According to r2SCAN+rVV10, the reaction GeCl4(g) → GeCl3* + Cl* (dissociative adsorption; GeCl3 goes to the Ge atom and Cl to the Si atom) at the two atoms of one dimer (bare Si and bare Ge) on 2×1-reconstructed Si(001), otherwise H-terminated (surface cell area 2.36 nm²) has a length of the new Ge-Ge bond in the product of 2.44 Å and a length of the new Cl-Si bond in the product of 2.07 Å.